Task: estimate the GGA-PBEsol result for Co2Mn3 (001) [C2/m] (thickness t = 11.6 Å) (remark: doubtful).
Answer: work function 4.4 eV

Task: estimate the r²SCAN result for a neutral Bi antisite on the Mo site (Bi_Mo) in BiMoF6 [R-3] (periodic cell with 32 atoms).
Answer: total magnetization of the cell 9 Bohr magnetons and maximum site-projected spin moment 1.974 Bohr magnetons

Q: What does DFT-LDA give for Hg3MgSTe3 [Pm]?
A: The computed E_gap is 0.0 eV.

Task: estimate the DFT-LDA result for neutral interstitial As (As_i) in ordered In0.75Ga0.25As [Pm] (relative to the pure elements, supercell of 32 atoms) (remark: doubtful: it includes the strain energy of another functional's geometry).
Answer: E_f 1.9 eV

Task: estimate the rVV10 result for RhTeBr [P3m1].
Answer: ΔHf -0.5 eV per atom

Q: What does GGA-PBEsol give for Ga substituting for Co (next to 1 Cu, 1 In and 6 Sb) in In3Cu2Co2Sb3 [P3m1] (1 in 6) (remark: doubtful)?
A: The energy of substitution is 0.5 eV.

Q: What does rev-vdW-DF2 give for a neutral In-on-Au antisite in Sr2IrAuIn4 [Amm2] (32-atom cell, from the pure elements)?
A: The E_f is 1.0 eV.

Q: What does HSE give for Sn4Rh2LaCa [P-1]?
A: The ΔHf is -0.8 eV per atom.

Q: What does SCAN+rVV10 give for the neutral F interstitial (F_i) in CdMgCs2P2 [P-4m2] (relative to the pure elements, supercell of 24 atoms) (remark: doubtful: it includes the strain energy of another functional's geometry)?
A: The E_f is -3.7 eV.

Q: What does r²SCAN give for a Pd dopant on a Cu site (Pd_Cu) (site 1 of 2) in ordered Cu3In0.5Ga0.5 [P-6m2] (substitution level 1/36)?
A: The DOS within ~0.4 eV of EF is 0.288 states/eV per atom.

Task: estimate the r2SCAN+rVV10 result for PdNbSi (10-10) [P-62m] (thickness t = 9.2 Å).
Answer: γ_surf 2.4 J m⁻²

Q: What does GGA-PBEsol give for BiNbTi5Zr [Amm2]?
A: The ΔHf is -0.1 eV per atom.

Q: What does r2SCAN+D3(BJ) give for VZr3S8 [R-3m]?
A: The DOS within ~0.4 eV of EF is 0.276 states/eV per atom, the near-EF spin polarization is 81.70 % and the maximum site-projected spin moment is 1.147 Bohr magnetons.

Q: What does DFT-LDA give for a Sn dopant on a Ga site (Sn_Ga) (4-fold site) in Ga3Cu4AgY2 [C222] (substitution level 1/9) (remark: doubtful: it includes the strain energy of another functional's geometry)?
A: The energy of substitution is 0.0 eV.

Q: What does PET-OMat-S (machine-learned potential) give for a neutral Sc vacancy (V_Sc) in InAgScY [F-43m] (relative to the pure elements, supercell of 32 atoms)?
A: The E_f is 1.6 eV.

Q: What does HSE give for the (10-10) surface of ScMoO2 [R-3m] (3.5 Å film) (remark: doubtful: it includes the strain energy of another functional's geometry)?
A: The γ_surf is 1.4 J m⁻².